With r2SCAN+rVV10, we obtain for inverse Heusler Mn2RuSn (biaxially strained by -1.5% in the (111) plane) an electronic DOS in a window of about ±0.2 eV centered on the Fermi energy of 0.336 states/eV per atom, a ⟨vF⟩ of 4.696 10⁵ m/s, a spin polarisation near the Fermi level of 55.31 % and a largest atomic spin magnetic moment of 3.959 μB.
Calculations on Ti3Se (space group R-3c) with mBEEF yield an average volume per atom of 18.5 A^3/atom.